Calculated properties

Formula, Case, Theory, Remark, Result
"GaN (wurtzite), Sc content 41.7% of cation sites", "(0001)-oriented film at +2% epitaxial strain, biaxial, one Ga28Sc20N48 special quasirandom structure, uniform switching through the hexagonal layered (h-BN-type) phase", r2SCAN+rVV10, -, volume per cation at the transition state 23.27 Å3; transition-state c/a ratio 1.368; calculated Eg (at the transition state) 2.10 eV
polar orthorhombic (Pca21) ZrO2 with Y on 6.25% of the cation sites and compensating vacancies on 1.56% of the O sites, "unstressed, one Zr30Y2O63 SQS, +P to −P along the lowest unconstrained path located, 32 f.u. switched", r2SCAN+rVV10, -, volume per cation at the transition state 34.22 Å3; calculated Eg (at the transition state) 4.13 eV
"non-polar orthorhombic (Pbcn) HfO2 with Zr on 75% of the cation sites, with the dopants filling adjacent cation planes in turn, normal to the polar phase's b axis", unstrained Zr24Hf8O64 supercell, r2SCAN+rVV10, -, crystal volume per cation-sublattice site 36.75 Å3
polar orthorhombic (Pca21) HfO2 with Sc on 3.12% of the cation sites and F on 1.56% of the anion sites, "stress-free, one quasi-random Hf31ScO63F cell, lowest unconstrained path found for polarization reversal in 32 formula units", r2SCAN+rVV10, -, volume per cation at the transition state 32.86 Å3; calculated Eg (at the transition state) 4.97 eV
polar orthorhombic (Pca21) ZrO2 with Al on 6.25% of the cation sites and compensating vacancies on 1.56% of the O sites, "uniform switching with polar-spacer interchange, (111) film, ε_biax = -1%, one quasirandom Zr30Al2O63 cell", r2SCAN+rVV10, the polar phase is strongly distorted, volume per cation at the transition state 33.69 Å3; calculated Eg (at the transition state) 4.02 eV
"wz-ZnO:Li,B with 25% Li and 25% B as percentages of all cation sites", "fully relaxed Zn24Li12B12O48 supercell, one special quasi-random structure", r2SCAN+rVV10, -, crystal volume per cation-sublattice site 20.01 Å3; lattice parameter ratio c/a 1.605; average internal parameter u 0.3881
"Te-substituted Pbca Hf0.5Zr0.5O2 (antipolar orthorhombic), Te/(all cations) = 6.25%", "fully relaxed Hf15Zr15Te2O64 supercell, one special quasi-random structure", r2SCAN+rVV10, -, crystal volume per cation-sublattice site 33.62 Å3
"cubic rocksalt (B1) AlN with magnesium and vanadium substituting 4.17% and 2.08% of the cations, respectively", "fully relaxed Al45Mg2VN48 supercell, one special quasi-random structure", r2SCAN+rVV10, -, crystal volume per cation-sublattice site 16.59 Å3
wurtzite Al0.67Sc0.33N with B on 8.33% of the cation sites, "(0001) film at 0% biaxial strain, one quasi-random Al28Sc16B4N48 cell", r2SCAN+rVV10, -, "crystal volume per cation-sublattice site 22.43 Å3; lattice parameter ratio c/a 1.516; average internal parameter u 0.4027; σin-plane, mean (+ tensile, − compressive) 0.0 GPa"
tetragonal polymorph of Hf0.5Zr0.5O2 (P42/nmc) with silicon replacing 12.5% of the host cations, "fully relaxed Hf14Zr14Si4O64 supercell, one special quasi-random structure", r2SCAN+rVV10, "the tetragonal cell is distorted, and is tetragonal only on average", crystal volume per cation-sublattice site 33.05 Å3
tetragonal (P42/nmc) ZrO2 with Ce on 12.5% of the cation sites, "clamped to the polar phase's (111) plane at 0% biaxial strain, in its own lowest orientation, one quasi-random Zr28Ce4O64 cell", r2SCAN+rVV10, -, "crystal volume per cation-sublattice site 34.50 Å3; σin-plane, mean (+ tensile, − compressive) 0.8 GPa"
"wurtzite AlN with La on 8.33% of the cation sites, with the dopants filling adjacent basal planes in turn", "stress-free, Al44La4N48 cell, lowest unconstrained path found for polarization reversal in 48 formula units", r2SCAN+rVV10, -, volume per cation at the transition state 22.71 Å3; transition-state c/a ratio 1.653; calculated Eg (at the transition state) 2.78 eV
polar orthorhombic (Pca21) Hf0.5Zr0.5O2 with Fe on 6.25% of the cation sites and compensating vacancies on 1.56% of the O sites, "zero stress, one Hf15Zr15Fe2O63 SQS supercell, coherent switching, oxygen moving across the cation planes, Pbcm pathway", r2SCAN+rVV10, -, volume per cation at the transition state 32.69 Å3; calculated Eg (at the transition state) 1.78 eV
wurtzite GaN with Li on 4.17% of the cation sites and P on 4.17% of the cation sites, "stress-free, one quasi-random Ga44Li2P2N48 cell", r2SCAN+rVV10, -, crystal volume per cation-sublattice site 22.37 Å3; lattice parameter ratio c/a 1.629; average internal parameter u 0.3767
"ZrO2 + 3.12 at.% Ca (cation basis), orthorhombic Pbca, antipolar, with 1.56% of O sites empty to balance the dopant charge", "in-plane lattice fixed to the polar phase's (111) plane at +1% biaxial strain, most stable orientation of this phase, one Zr31CaO63 special quasirandom structure", r2SCAN+rVV10, -, "crystal volume per cation-sublattice site 34.36 Å3; σin-plane, mean (+ tensile, − compressive) 4.6 GPa"
"HfO2 + 3.12 at.% Mg (cation basis), orthorhombic Pbca, antipolar, with 1.56% of O sites empty to balance the dopant charge", "in-plane lattice fixed to the polar phase's (111) plane at 0% biaxial strain, most stable orientation of this phase, one Hf31MgO63 special quasirandom structure", r2SCAN+rVV10, -, "crystal volume per cation-sublattice site 33.03 Å3; σin-plane, mean (+ tensile, − compressive) 1.6 GPa"
tetragonal polymorph of Hf0.25Zr0.75O2 (P42/nmc) with cerium replacing 6.25% of the host cations, "fully relaxed Zr23Hf7Ce2O64 supercell, one special quasi-random structure", r2SCAN+rVV10, -, crystal volume per cation-sublattice site 33.84 Å3
polar orthorhombic (Pca21) ZrO2 with Sr on 3.12% of the cation sites and compensating vacancies on 1.56% of the O sites, "(001)-oriented film at -3% epitaxial strain, biaxial, one Zr31SrO63 special quasirandom structure, uniform switching through the t-phase", r2SCAN+rVV10, -, volume per cation at the transition state 32.80 Å3; calculated Eg (at the transition state) 4.11 eV
wurtzite GaN with Y on 16.7% of the cation sites, "(0001) film at -1% biaxial strain, one quasi-random Ga40Y8N48 cell, uniform polarization reversal through the layered hexagonal structure", r2SCAN+rVV10, -, volume per cation at the transition state 24.26 Å3; transition-state c/a ratio 1.630; calculated Eg (at the transition state) 2.18 eV
"wz-GaN:Mg,Ti with 16.7% Mg and 16.7% Ti as percentages of all cation sites", "fully relaxed Ga32Mg8Ti8N48 supercell, one special quasi-random structure", r2SCAN+rVV10, -, crystal volume per cation-sublattice site 23.37 Å3; lattice parameter ratio c/a 1.603; average internal parameter u 0.3807
polar orthorhombic (Pca21) Hf0.5Zr0.5O2 with Gd on 6.25% of the cation sites and compensating vacancies on 1.56% of the O sites, "in-plane lattice fixed to the polar phase's (001) plane at -3% biaxial strain, most stable orientation of this phase, one Hf15Zr15Gd2O63 special quasirandom structure", r2SCAN+rVV10, -, "crystal volume per cation-sublattice site 33.40 Å3; σin-plane, mean (+ tensile, − compressive) -5.0 GPa"
polar orthorhombic (Pca21) Hf0.5Zr0.5O2 with In on 3.12% of the cation sites and Ta on 3.12% of the cation sites, "stress-free, one quasi-random Hf15Zr15InTaO64 cell", r2SCAN+rVV10, -, crystal volume per cation-sublattice site 33.47 Å3; mean polar shift of the anions from ideal fluorite positions 0.286 Å
"Zn-doped m-Hf0.5Zr0.5O2 (P21/c), 3.12 cat% Zn, with 1.56% compensating O vacancies", "in-plane lattice fixed to the polar phase's (001) plane at +2% biaxial strain, most stable orientation of this phase, one Zr16Hf15ZnO63 special quasirandom structure", r2SCAN+rVV10, -, "crystal volume per cation-sublattice site 34.78 Å3; σin-plane, mean (+ tensile, − compressive) 0.0 GPa"
Ce-doped polar orthorhombic Hf0.5Zr0.5O2 (Pca2₁) with Ce on 6.25% of cation sites, "in-plane lattice fixed to the polar phase's (001) plane at +1% biaxial strain, most stable orientation of this phase, one Hf15Zr15Ce2O64 special quasirandom structure", r2SCAN+rVV10, -, "crystal volume per cation-sublattice site 34.32 Å3; σin-plane, mean (+ tensile, − compressive) 2.8 GPa"
"wz-GaN:Mg,Ta with 33.3% Mg and 16.7% Ta as percentages of all cation sites", "stress-free, single Ga24Mg16Ta8N48 special quasirandom structure, collective polarization reversal through the hexagonal-BN-like intermediate", r2SCAN+rVV10, -, volume per cation at the transition state 23.10 Å3; transition-state c/a ratio 1.277; calculated Eg (at the transition state) 1.86 eV
polar orthorhombic (Pca21) ZrO2 with Be on 6.25% of the cation sites and compensating vacancies on 3.12% of the O sites, "unstressed, one Zr30Be2O62 SQS, +P to −P along the lowest unconstrained path located, 32 f.u. switched", r2SCAN+rVV10, -, volume per cation at the transition state 34.32 Å3; calculated Eg (at the transition state) 4.34 eV
"wurtzite Al0.75Sc0.25N with substitutional Be on 18.8% of cations, charge-compensated by N vacancies on 6.25% of the N sublattice", "stress-free, single Al27Sc12Be9N45 special quasirandom structure, collective polarization reversal through the hexagonal-BN-like intermediate", r2SCAN+rVV10, -, volume per cation at the transition state 20.76 Å3; transition-state c/a ratio 1.257; calculated Eg (at the transition state) 1.93 eV
polar orthorhombic (Pca21) Hf0.75Zr0.25O2 with La on 6.25% of the cation sites and compensating vacancies on 1.56% of the O sites, "fully relaxed Hf23Zr7La2O63 supercell, one special quasi-random structure", r2SCAN+rVV10, -, crystal volume per cation-sublattice site 33.96 Å3; mean polar shift of the anions from ideal fluorite positions 0.278 Å
tetragonal P42/nmc HfO2 co-doped with Al on 6.25% of cation sites and F on 3.12% of anion sites, "fully relaxed Hf30Al2O62F2 supercell, one special quasi-random structure", r2SCAN+rVV10, -, crystal volume per cation-sublattice site 32.89 Å3
"Sc,Ta-codoped polar orthorhombic Hf0.5Zr0.5O2 (Pca2₁) with 3.12% Sc and 3.12% Ta on the cation sites", "unstressed, a single quasi-random Hf15Zr15ScTaO64 supercell, uniform P reversal in which polar and spacer layers trade places", r2SCAN+rVV10, another path to the same state is lower, volume per cation at the transition state 35.62 Å3; calculated Eg (at the transition state) 4.66 eV
"yttrium-doped wurtzite AlN, 25% of cation sites, column-ordered along the c direction", "Al36Y12N48 cell relaxed to zero stress, spatially uniform P reversal passing through the layered hexagonal configuration", r2SCAN+rVV10, -, volume per cation at the transition state 23.22 Å3; transition-state c/a ratio 1.322; calculated Eg (at the transition state) 1.77 eV
"wz-AlN:Ca,Si with 8.33% Ca and 8.33% Si as percentages of all cation sites", "(0001) film, in-plane biaxial strain -3%, a single quasi-random Al40Ca4Si4N48 configuration, best (lowest) unconstrained path found for reversing P in 48 f.u.", r2SCAN+rVV10, -, volume per cation at the transition state 21.13 Å3; transition-state c/a ratio 1.726; calculated Eg (at the transition state) 3.52 eV